DFT results

compound	system	functional	d(Sc–C) for the 3rd–4th closest C atoms among the neighbours of Sc and of its original site [Å]	Sc–C stretching force constant for the 3rd to 4th nearest C among the neighbors of Sc and of its initial site [eV/Å²]	Sc–Si distance (4th to 5th nearest Si among the neighbors of Sc and of its initial site) [Å]	radial force constant for the 4th to 5th shortest Sc–Si contacts (counting Si atoms neighbouring Sc or its unrelaxed site) [eV/Å²]	Sc–Si distance (6th nearest Si among the neighbors of Sc and of its original site) [Å]	Sc–Si bond-stretching force constant (6th closest Si atom among the neighbours of Sc and of its original site) [eV/Å²]
4H-SiC	Sc_C center, Sc_C(h) in 4H, charge state +3, 2 unpaired e⁻, off-center relaxation into an interstitial–vacancy-pair-like geometry	DFT-r2SCAN	2.44	2.2	2.48	8.2	3.31	-0.5